compound	space group	case	method	result
Cu3PdTaTe4	P-43m	temperature: 300, bands: hse06, carriers: electrons, doping: 19	phonons at Γ and the response to a field (r2SCAN)	AMSET input static dielectric constant ε_0 12.8; effective polar optical phonon energy 11 meV
ScCuGe	P4/nmm	-	r²SCAN	D_calc 6.07 g cm⁻³; energy above the lowest-energy combination of other phases 35 meV/atom; cohesive energy (E_coh) 4.61 eV/atom; DOS at the Fermi level 0.27 per eV per atom
AcSbTe	Cmce	-	r²SCAN	localized surface plasmon resonance quality factor −ε_1/ε_2 at 633 nm 0.00; reflectance at 633 nm 42 %; luminous transmittance in daylight (10 nm film) 63 %
RbAgAu2Te2	C2/m	-	r2SCAN+rVV10	net magnetic moment μ 0.00 μB/atom